First-principles data

Zr<sub>2</sub>InN MAX phase, C-for-N substitution (C<sub>N</sub>), on 1 of 8 sublattice sites by PBEsol -> energy of substitution 1.55 eV